Computed values

According to HSE, sinhalite (MgAlBO₄) has a calculated smallest direct band-gap energy E_g,dir of 8.44 eV.